DFT results

In2CuAu3Sn3 [P3m1], neutral In vacancy (4-fold site), 36-atom cell, from the pure elements by vdW-DF-cx (remark: doubtful: it includes the strain energy of another functional's geometry) -> ΔE_f 1.0 eV
Al2BaS2Se2 [Cccm], P-on-S substitution, 1 in 8 by SevenNet-0 (machine-learned potential) -> energy of substitution 2.0 eV